Calculated properties

BaPd₂Sn in Pnma, #62, (101) surface | r2SCAN | r²SCAN adsorption energy of H -0.74 eV | *CO adsorption energy ΔE from r2SCAN -1.886 eV | ΔE(H*) − ΔE(CO*) computed with r2SCAN 1.15 eV
ordered Ga₀.₇₅Al₀.₂₅P in I-42m, #121, magnesium interstitial defect | the study of a defect in HSE06 (with r2SCAN's lattice and size correction) | HSE06 donor ionization energy 0.16 eV | deepest defect energy level above the VBM or below the CBM, whichever is closer (DFT-HSE06) 0.16 eV